Computed values

The reaction [C5H8O2]H* + RuO4 → [C5H8O2]ORuO2(OH)* at a full inhibitor layer of pivalic acid (bound by tBuCOOH + OH* → C5H9O2* + H2O; 0.7 per nm²) on methylated amorphous SiO2 with 2.8 × 10¹⁴ Si-CH3/cm² and 1.4 × 10¹⁴ OH/cm² (SiOCH model) (1.45 nm² surface unit cell, gas-phase pressure of 10 Pa) was studied in transition-state theory on ωB97M-V//r2SCAN+rVV10 (remark: not checked against measurements; its electronic state is in doubt; one patch of a glass that a learned potential made; the slab may have a lower form; with estimated vibrations), where its Arrhenius E_a of the reaction from the adsorbed state at 250 °C equals 1.08 eV, its decadic logarithm of the rate coefficient in s⁻¹ for reaction out of the adsorbed state at 250 °C equals 1.2, its log10 k_r (reverse reaction, k_r in s⁻¹) at 250 °C equals -16.0 and its log10 of the reactive uptake coefficient at 250 °C equals -9.5. The reaction O-H* + Hf(NMe2)4 → O-Hf(NMe2)3* + HNMe2 (Hf(NMe2)4 = tetrakis(dimethylamido)hafnium) at a full inhibitor layer of butylamine (bound by BuNH2 + OH* → C4H10N* + H2O; 4.2 per nm²) on amorphous HfO2 surface with an OH density of 6.7 nm⁻² (1.19 nm² surface unit cell, gas-phase pressure of 10 Pa) was studied in transition-state theory on ωB97M-V//r2SCAN+rVV10 (remark: not checked against measurements; a surface atom is drawn up, over an unknown barrier; an unconfirmed saddle; one patch of a glass that a learned potential made; with estimated vibrations), where its Arrhenius E_a of the reaction from the adsorbed state at 250 °C equals 2.40 eV, its decadic logarithm of the rate coefficient in s⁻¹ for reaction out of the adsorbed state at 250 °C equals -13.2, its log10 k_r (reverse reaction, k_r in s⁻¹) at 250 °C equals 9.1 and its log10 of the reactive uptake coefficient at 250 °C equals -25.2. Within transition-state theory on r2SCAN+rVV10, the reaction N-H* + MoO2Cl2 → N-MoO2Cl* + HCl at a full inhibitor layer of dichlorodimethylsilane (bound by SiMe2Cl2 + H* → SiC2H6Cl* + HCl; 2.6 per nm²), less one molecule per cell, on amorphous Si3N4 with 4.3×10¹⁴ cm⁻² NH2 and 4.3×10¹⁴ cm⁻² NH (1.16 nm² surface unit cell, gas-phase pressure of 10 Pa) (remark: not checked against measurements; from a constrained structure, not a true saddle; its edge-sharing tetrahedra may be unusually reactive; one patch of a glass that a learned potential made; the products lie above the transition state; the slab has a lower form; with estimated vibrations) is found to have an Arrhenius E_a of the reaction from the adsorbed state at 400 °C of 0.75 eV, a log10 of the prefactor of the reaction from the adsorbed state in s⁻¹ at 400 °C of 13.2, a decadic logarithm of the rate coefficient in s⁻¹ for reaction out of the adsorbed state at 400 °C of 7.6 and a log10 of the reactive uptake coefficient at 400 °C of -3.8. Within transition-state theory on rev-vdW-DF2//r2SCAN+rVV10, the reaction [C7H5O]* + Hf(NMe2)4 → NMe2* + [C7H5O]Hf(NMe2)3* (Hf(NMe2)4 = tetrakis(dimethylamido)hafnium) at a full inhibitor layer of benzaldehyde (bound by benzaldehyde → C7H5O* + ½ H2; 2.5 per nm²), less one molecule per cell, on bare Ru(0001) (1.57 nm² cell, gas at 10 Pa) (remark: not checked against measurements; from a constrained structure, not a true saddle; the true top may be higher; with estimated vibrations) is found to have an Arrhenius E_a of the reaction from the adsorbed state at 250 °C of 0.10 eV, a decadic logarithm of the rate coefficient in s⁻¹ for reaction out of the adsorbed state at 250 °C of 12.1, a log10 k_r (reverse reaction, k_r in s⁻¹) at 250 °C of 3.7 and a log10 of the forward turnover frequency in s⁻¹ at 250 °C, neglecting the reverse reaction of 0.1. Within transition-state theory on rev-vdW-DF2//r2SCAN+rVV10, the reaction SiMe2(nBu)(NMe2) → C8H20NSi* + H* (by C-H scission; SiMe2(nBu)(NMe2) = butyl(dimethylamino)dimethylsilane) on W(110) (clean surface) (1.13 nm² surface unit cell, gas-phase pressure of 10 Pa) (remark: this method missed its lab check on sticking probabilities; crowded by its periodic images) is found to have an Arrhenius E_a of the reaction from the adsorbed state at 250 °C of 0.20 eV, a decadic logarithm of the rate coefficient in s⁻¹ for reaction out of the adsorbed state at 250 °C of 10.3, a log10 k_r (reverse reaction, k_r in s⁻¹) at 250 °C of 0.2 and a log10 of the reactive uptake coefficient at 250 °C of 0.0. Within transition-state theory on optB88-vdW//r2SCAN+rVV10, the reaction Ru(EtCp)2 → C14H17Ru* + H* (by C-H scission, on the surface's metal atoms; Ru(EtCp)2 = bis(ethylcyclopentadienyl)ruthenium) at a full inhibitor layer of trimethoxy(phenyl)silane (bound by SiPh(OMe)3 → SiC8H11O2* + CH3O*; 1.1 per nm²), less one molecule per cell, on pristine TiN(100) (1.78 nm² surface unit cell, gas-phase pressure of 10 Pa) (remark: not checked against measurements; from a constrained structure, not a true saddle; other bonds change too; with estimated vibrations) is found to have an Arrhenius E_a of the reaction from the adsorbed state at 250 °C of 1.00 eV, a decadic logarithm of the rate coefficient in s⁻¹ for reaction out of the adsorbed state at 250 °C of 3.9, a log10 k_r (reverse reaction, k_r in s⁻¹) at 250 °C of 11.5 and a log10 of the reactive uptake coefficient at 250 °C of -2.4. The reaction [C6H6N]* + Mo(cht)(CO)3 → [C6H6N]Mo(cht)(CO)2* + CO (Mo(cht)(CO)3 = tricarbonyl(cycloheptatriene)molybdenum) at a full inhibitor layer of aniline (bound by aniline + OH* → C6H6N* + H2O; 4.5 per nm²), less one molecule per cell, on amorphous Al2O3 with 7.2 OH per nm² (1.11 nm² cell, gas at 10 Pa) was studied in transition-state theory on optB88-vdW//r2SCAN+rVV10 (remark: not checked against measurements; a spectator ligand has slipped on or left its metal; from a constrained structure, not a true saddle; one patch of a glass that a learned potential made; the slab has a lower form; with estimated vibrations), where its Arrhenius E_a of the reaction from the adsorbed state at 250 °C equals 2.16 eV, its decadic logarithm of the rate coefficient in s⁻¹ for reaction out of the adsorbed state at 250 °C equals -8.9 and its log10 of the reactive uptake coefficient at 250 °C equals -19.7. Within transition-state theory on r2SCAN+rVV10, the reaction Ru(EtCp)2 → C14H17Ru* + H* (by C-H scission; Ru(EtCp)2 = bis(ethylcyclopentadienyl)ruthenium) at a full inhibitor layer of trichloro(propyl)silane (bound by Si(nPr)Cl3 → SiC3H7Cl2* + Cl*; 2.0 per nm²), less one molecule per cell, on bare Cu(111) (1.48 nm² cell, gas at 10 Pa) (remark: not checked against measurements; an unconfirmed saddle; the inhibitors move aside, over an unknown barrier; with estimated vibrations) is found to have an Arrhenius E_a of the reaction from the adsorbed state at 250 °C of 1.09 eV, a log10 of the prefactor of the reaction from the adsorbed state in s⁻¹ at 250 °C of 13.9, a decadic logarithm of the rate coefficient in s⁻¹ for reaction out of the adsorbed state at 250 °C of 3.4, a log10 k_r (reverse reaction, k_r in s⁻¹) at 250 °C of 3.4 and a log10 of the reactive uptake coefficient at 250 °C of -3.6.